Computed values

With revPBE, we obtain for trigonal Mg₂CdZnO₄ in P3m1, #156 (P3m1-ordered, unlike-pair fraction 30%) (remark: doubtful: it includes the strain energy of another functional's geometry) a ΔE relative to the P3m1 ordered structure (40% unlike pairs) of 3.742 meV/atom.